Simulation summary

IrCl adsorbed on Si-terminated IrSi(011) (b < a < c) precovered with 2.5 Cl nm⁻², periodic surface cell of 1.57 square nanometres / rev-vdW-DF2 / shortest Ir–Si bond length between adsorbate and surface 2.26 Å / shortest Ir(adsorbate)–Ir(surface) bond length 2.62 Å / internal Ir-Cl bond length of the adsorbate 2.25 Å
β-gallium sesquioxide, Fe-for-Ga substitution neighboring a H interstitial, on Ga bonded to 6 O at 2.00 Å on average, magnetization 4 μB per cell at charge +2 and 5 μB per cell at charge +1 / r²SCAN (remark: the pair isn't bound at some charges; such values missed their lab check) / effective phonon energy ħΩ in charge state +2, along the +2/+1 configuration coordinate 40 meV / Franck–Condon relaxation energy in charge state +1 after a vertical transition from charge state +2 1.10 eV / Huang–Rhys factor in charge state +1, starting from the geometry of charge state +2 23 / effective phonon energy ħΩ in charge state +1, along the +2/+1 configuration coordinate 41 meV / full width at half maximum of the emission band at 0 K for electron capture at charge +2 0.59 eV
aluminium nitride (AlN), Y-for-Al substitution neighboring a H interstitial, charge +1, Cs symmetry, atom: the defect's H, with 1 N as neighbours / r²SCAN / highest local vibrational mode (LVM) frequency with only this atom allowed to move 3246 cm-1 / second-highest vibrational wavenumber from the single-atom partial Hessian (all other atoms frozen) 979 cm-1 / Einstein wavenumber along the softest principal axis (all other atoms fixed) 903 cm-1
TiAl3 in I4/mmm, D022 structure, in shear on (001) along [010], other stresses relaxed / RPBE / true stress in shear at 21% strain 13.9 GPa / true stress in shear at 22.8% strain 14.1 GPa / true stress in shear at 23.2% strain 14.0 GPa / true stress in shear at 23.6% strain 13.9 GPa / true stress in shear at 24.1% strain 13.9 GPa
dinickel silicide (Ni2Si) in #62, Ti interstitial / PBEsol on r²SCAN geometries (remark: not checked against measurements; it pushes an atom of Ni off its site) / dissolution energy of Ti, referenced to bulk Ti 3.07 eV
amorphous HfO2 with 6.7 OH per nm², reaction O-AlCl2* + H2O → O-AlCl(OH)* + HCl (co-reactant's ligand exchange; following O-H* + AlCl3 → O-AlCl2* + HCl; the grafted Al is bonded to one O and one OH of the surface), 1.19 nm² cell / r²SCAN+rVV10 (remark: one patch of a glass that a learned potential made) / newly formed Al–O bond distance in the final state 1.71 Å
bare θ-TaN(0001), ending in Ta, surface Ta atom (bonded to H and 3 N; level with the adsorbate-free surface's top heavy atom; one of 2 alike) beside reacted EtSH (split into C2H5 (on Ta), S (on Ta) and H (on Ta)), coverage 1.12 per nm² / r²SCAN ΔSCF on r²SCAN+rVV10 geometries (remark: its lab check passed, but had no case like this; the surface is metastable, as it has a lower form; other products may be lower) / XPS chemical shift of Ta 4f7/2 from the substrate component -0.81 eV / initial-state contribution to the Ta 4f7/2 core-level shift relative to the substrate peak -0.38 eV / core-hole screening contribution to the Ta 4f7/2 BE shift relative to the substrate signal -0.43 eV
ZrSSe over SnS2 (S, Zr and Se planes from the bottom up) at the AbC AcB/AbC BaC midpoint stacking, site letters run upward, cations lowercase and anions uppercase, layers constrained to equal in-plane lattice constants / optB86b-vdW (remark: not checked against measurements) / potential step (top vacuum minus bottom vacuum) -16.5 mV
bare (110) facet of GaAs, band of the rock of CH3 bonded to Si (mixed with the antisymmetric Si-C stretch of CH3 bonded to Si; the 2nd highest in wavenumber of 3 such; 2 modes per cell) at the reacting site after the step SiMe3(NMe2) → SiMe3* + NMe2*, slab model with a cell area of 1.4 nm² / PBEsol (remark: not checked against measurements; the product may have lower forms) / infrared intensity I_⊥ (per cell, field perpendicular to the surface plane) 0.9 km/mol
one Ir atom replacing an Ti atom in the topmost plane of the C54-TiSi2(131) surface terminated by both Si and Ti, axis convention a < b < c / rev-vdW-DF2 / Ir height above the topmost atoms of the clean surface -0.44 Å / Δr(Ir) relative to the lattice site 0.41 Å / r(Ir–nearest Si) 2.46 Å / r(Ir–nearest Ti) 2.81 Å / AIM atomic charge q_Ir -1.39 e / maximum host-atom displacement 0.19 Å
orthorhombic ZrO2 (Pbcn, nonpolar) doped with 3.12 cation% Sc and 1.56 anion% Cl, σ = 0, single SQS configuration, Zr31ScO63Cl / r²SCAN+rVV10 / ECN(O) 2.9 / d_mean(O), bond length 2.096 Å
two-atom system of uncharged Re and Ir in free space, lowest-energy spin-unrestricted solution found / scalar-relativistic r²SCAN / expectation value of S² at a separation of 1 Å 6.11 / expectation value of S² at a separation of 1.1 Å 6.01 / expectation value of S² at a separation of 1.2 Å 6.01 / expectation value of S² at a separation of 1.3 Å 2.01 / expectation value of S² at a separation of 1.4 Å 2.01 / expectation value of S² at a separation of 1.5 Å 2.01
bixbyite diindium trioxide, Pd-for-In substitution, charge 0, spin 1/2, on the In site with 6 O at a mean 2.18 Å, about Ci symmetry, nucleus: O with 3 In at 2.11 to 2.18 Å and 1 Pd at 2.27 Å, 2.27 Å from the atom with the most spin, mean of 2 alike / DD-PBE0 on HSE06 geometries / isotropic hyperfine parameter a for ¹⁷O -75.9 MHz / ¹⁷O anisotropic HFCC A_aniso (A∥ = A_iso + 2A_aniso) -21.7 MHz / eQV_zz/h at the ¹⁷O nucleus 1.51 MHz / local spin population from Voronoi analysis 0.136 electrons
Si–N bond cleavage in the silicon nitride cluster model Si(NHSiH3)F2-NHSiH3 by F⁻ with NH4⁺ in aqueous solution, 1 M pre-complexed etchant, +3 explicit H2O, associative route / LC-ωPBE-D3(BJ)/SMD//B3LYP-D4 (remark: this method missed its lab check; a lower path may exist; ωB97M-V's Si-N barriers are far below those from measured etch rates) / effective activation Gibbs energy at 25 °C (maximum rise above the lowest preceding minimum, reactants included) 53.2 kJ/mol / log10 of the per-bond transition state theory rate in s⁻¹ at 25 °C with 1 M preformed etchant complex 3.5
W-segregated Ir(111)/TiN(001) coincidence interface, one solute atom per 1.02 nm², with TiN strained 3.6% and 0.3% to fit a 16:11 surface-cell match at 4.3° rotation / r²SCAN (remark: this method missed its lab check; an idealized interface, with no sites tried inside the TiN) / Rice-Wang change in cleavage work per impurity atom (negative when embrittling), impurity left on the TiN side of the cleaved interface 6.48 eV / segregation-induced change in W_sep per unit area (solute staying on the TiN fracture surface) 1.01 J m⁻²
the reaction Ni(CH2CHCH2)(Cp)* → Ni(CH2CHCH)(Cp)* + H* on Ni/Si-terminated NiSi(111) precovered with 4.3 I per nm², 1.16 nm² cell / r²SCAN+rVV10//rev-vdW-DF2 (remark: the same calculation in rev-vdW-DF2 missed its lab check on clean surfaces' barriers; the layer rearranges into a higher form than its reference, and a lower one may exist; any barrier to entering the layer is left out) / energy of the activated complex relative to the reactant in the gas phase 0.12 eV
gaseous SeEtCl, name: chloro(ethyl)selenium / binary-encounter-Bethe (BEB) theory on G0W0 levels//ωB97X-D3(BJ) (remark: not checked against measurements) / electron-impact total ionization cross section (TICS) at 10 eV 0.283 Å² / electron-impact total ionization cross section (TICS) at 12 eV 0.865 Å² / electron-impact total ionization cross section (TICS) at 15 eV 2.56 Å² / electron-impact total ionization cross section (TICS) at 20 eV 5.84 Å² / electron-impact total ionization cross section (TICS) at 30 eV 10.3 Å² / electron-impact total ionization cross section (TICS) at 50 eV 13.5 Å²
Hf(CH3O)(MeCp)2(CH3) adsorbed on Hf/N-terminated HfN(100) / detailed balance with unit sticking on rev-vdW-DF2 (remark: this method missed its lab check on binding energies) / log10 of the rate constant for desorption in s⁻¹ at 200 °C -4.4 / log10 of the rate constant for desorption in s⁻¹ at 300 °C -0.2 / log10 of the rate constant for desorption in s⁻¹ at 400 °C 2.7
4H-SiC (P63mc) with Tl on 1.56% of the Si sites (7.6×10²⁰ cm⁻³), periodic array of neutral dopants, site beside 4 C (hexagonal), at the undoped r2SCAN lattice, site symmetry 3m, no spin-orbit coupling / r²SCAN (remark: not checked against measurements) / calculated energy gap of the pure host crystal 2.605 eV
hydrolysis of Si(NH2)3–NHSi(CH3)3 (a cluster mimicking SiCN) at the Si–N bond promoted by H3PO4(aq), explicit solvation by 3 further H2O, 1 mol dm⁻³ etchant, by an associative mechanism / ωB97M-V/C-PCM//B3LYP-D4 (remark: this method missed its lab check; no saddle was found, so a constrained structure stands in for it) / G(TS3, Si-N breaking) − ΣG(isolated reactants) at 25 °C -9.1 kJ/mol
O vacancy near the interface of nitrided SiO2 on 4H-SiC(11-20), 3.4 Å into the amorphous SiO2 from interface 1, at a site bonded to 2 Si, Fermi level at the VBM of 4H-SiC, against O2 molecules / r²SCAN (remark: one site in one model; not checked against measurements) / formation energy of the +2 charge state 7.38 eV / formation energy of the +1 charge state 7.05 eV / formation energy of the 0 charge state 5.82 eV
amorphous In-Ga-Zn oxide (In:Ga:Zn = 4:1:1), O atom (bonded to 3 In and 1 Ga; 3.80 Å from the defect) at interstitial H (charge +1; as a hydroxyl; nearest metals In at 2.7 Å, Zn at 2.7 Å, Zn at 2.8 Å, In at 2.8 Å and In at 2.9 Å) / r²SCAN (remark: not checked against measurements; a learned potential made the glass; without the cell's charged background, about 0.2 eV higher per unit of positive charge; with the core hole its sign may differ) / O 1s binding energy shift in the initial-state approximation, relative to the O mean in the pristine film 0.48 eV / O 1s binding energy shift in the initial-state approximation, relative to the same atom without the defect 0.15 eV
Rh at the (10-12)[1-210] symmetric tilt grain boundary in hcp Ru, one solute atom per 0.69 nm² / r²SCAN (remark: not checked against measurements) / solute segregation energy at the fracture surface, lowest-energy site of both surfaces, relative to a substitutional site in bulk Ru (negative means attraction to the surface) -0.40 eV
Si(OH)3-H + H2O2 + F⁻ reaction in water oxidizing the Si-H bond, 1 mol dm⁻³ preassociated etchant, 3 further water molecules treated explicitly, oxidation in more than one elementary step / ωB97M-V/C-PCM//B3LYP-D4 (remark: this method missed its lab check) / Gibbs free energy of the reactant complex relative to the separated reactants at 25 °C -3.0 kJ/mol / G_rel of the 1st TS (Si–O formation with 3-fold H transfer, 25 °C, separated reactants as reference) 90.4 kJ/mol / G_rel of the intermediate (adduct, 25 °C, separated reactants as reference) 46.2 kJ/mol / ΔG of the product complex vs. separated reactants (25 °C) -445.8 kJ/mol